## LaMgPdAg in #160
DFT-r2SCAN results
unscreened plasma energy of free electrons: 4.59 eV
least unscreened plasma energy over polarisations: 3.14 eV
lowest plasmon: 10.07 eV
plasmonic quality −ε1/ε2 at 633 nm: 0.56
sunlight absorbed by an opaque piece: 39 %
daylight through a 10 nm film: 41 %

## CaCuAgGa2 in I-4m2
DFT-r2SCAN results
electrons per atom (filled shells, Cu 3d): 9.7
band centre from the Fermi level (filled shells, Cu 3d): -3.02 eV
electrons per atom (filled shells, Ag 4d): 9.7
band centre from the Fermi level (filled shells, Ag 4d): -5.45 eV
electrons per atom (filled shells, Ga 4s): 1.4
band centre from the Fermi level (filled shells, Ga 4s): -6.53 eV